First-principles data

Compound	Space group	Functional	Remark	Energy of formation [eV/atom]
Al1 C1 Hf1 Nb1	P-3m1, trigonal	PET-OMAD-S (machine-learned potential)	-	-0.64
Ba1 O6 Sn1 Sr1 Ti1	F-43m, cubic	DFT (PBE)	-	-2.62
La1 Pt5	P6/mmm, hexagonal	DFT (r2SCAN)	doubtful: it includes the strain energy of another functional's geometry	-0.83
Ge1 Hf1 Si3 Ti1	C2, monoclinic	MACE-MPA-0 (machine-learned potential)	-	-0.45
Mo1 Ta3 W4	Pm, monoclinic	DFT (PBEsol)	-	0.09
Na3PSe4	P-421c	MACE-MPA-0+D3(BJ) (machine-learned potential)	-	-0.81
Cs4 S3 Sn1 Te1	R3m, rhombohedral	DFT (PBEsol)	-	-0.95
Re2C	P63/mmc	PBEsol+SOC	doubtful: it includes the strain energy of another functional's geometry	-0.08